Calculated properties

compound & symmetry & case & functional & remark & result & expt. \\
\hline
NpBr3 & P63/m & - & LDA+U & - & largest spin moment on one atom 4.037 μB & - \\
CrRu₂ intermetallic & Pnma & - & r²SCAN & - & formation energy 0.17 eV per atom & - \\
Mg₃IrCu intermetallic & Cmcm & (010) slab, thickness t = 16.4 Å & HSE06 & - & density of states within about 0.2 eV of the Fermi level 0.311 states/eV per atom & - \\
perovskite CsCaH3 & Pm-3m & - & HSE06 & - & volume 19.6 Å³ per atom & - \\
Sn₂Ge₅Si & Pmm2 & neutral germanium vacancy (site 3 of 5), calculated in a cell of 32 atoms & HSE06 & - & computed gap between filled and empty levels 0.000 eV & - \\
silica (SiO₂) & C2/m & - & PBEsol & - & formation energy -2.84 eV per atom & SiO2 (crII): formation enthalpy = -910.7 kJ/mol, or -3.1463 eV/atom (298.15 K, crystalline, low-temperature phase) \\
Rb2TeCl2Br4 & I4/m & (101) surface, 6.1 Å film & HSEsol+SOC & - & computed smallest direct gap 3.065 eV & - \\
Ga6NPAs4 & Cm & neutral As-on-Ga antisite (site 4 of 6), 36-atom cell, from the pure elements & PBEsol & - & formation energy 1.56 eV & - \\
Ag₃ZnIn₈ intermetallic & Pm3̄m & (111) slab, thickness t = 11.3 Å & PBEsol & - & work function 4.06 eV & - \\
CuTa2O6 & P-1 & (100) surface, 10.9 Å film & r2SCAN+rVV10 & not the ground state & ionization energy 6.29 eV & - \\
Y₈SiSe₃S₄ & R3̄m & - & r2SCAN+D3(BJ)-ATM & - & density of states within about 0.4 eV of the Fermi level 0.354 states/eV per atom & - \\
double perovskite LiLa₂ReO₆ & - & - & PBEsol & doubtful: differences from other cells or methods may come from unequal k-meshes, smearings or other settings & largest spin moment on one atom 0.964 μB & - \\
MnIr₂Ni₆ intermetallic & P1̄ & (010) slab, thickness t = 8.5 Å & PBEsol & not the ground state; doubtful: the cell isn't fully relaxed & surface energy 2.92 J/m² & - \\
TiTa4W5 & P4/mmm & - & PBEsol & - & density of states within about 0.2 eV of the Fermi level 0.885 states/eV per atom & - \\
Ta5Cu4Ge4 & I4/m & (101) surface, 6.9 Å film & HSE12s & - & density of states within about 0.2 eV of the Fermi level 0.373 states/eV per atom & - \\
titanium niobium molybdenum nitride (TiNbMo₂N₄) & P6̄m2 & - & HISS & - & computed band gap 0.00 eV & - \\
ZrCuSiP & P4/nmm & neutral zirconium vacancy, calculated in a cell of 32 atoms & r²SCAN & - & density of states within about 0.4 eV of the Fermi level 0.263 states/eV per atom & - \\
CdHgS2 & P-4m2 & - & HISS & - & computed smallest direct gap 1.559 eV & - \\
Cd3ZnS3Te & Pm & - & HSEsol & - & computed band gap 1.68 eV & - \\
Bi2O2S & Pnnm & (100) surface, 5.7 Å film & HSE06 & - & ionization energy 5.77 eV & - \\
PdAu₂Al₆ intermetallic & Immm & (100) slab, thickness t = 6.3 Å & LDA & - & work function 4.80 eV & - \\
Bi₃SbS₂Te₄ & P1 & neutral interstitial hydrogen atom, calculated in a cell of 30 atoms & HSE06+D3(BJ) & - & computed gap between filled and empty levels 0.000 eV & - \\
Hg2Zn5Se2Te5 & P1 & Ga substituting for Hg (next to 4 Te), 1 in 4 & PBEsol+D3(BJ) & doubtful: it includes the strain energy of another functional's geometry & substitution energy 0.31 eV & - \\
RuBiAs & P21/c & (001) surface, 9.0 Å film & r2SCAN+SOC & - & density of states within about 0.2 eV of the Fermi level 0.611 states/eV per atom & - \\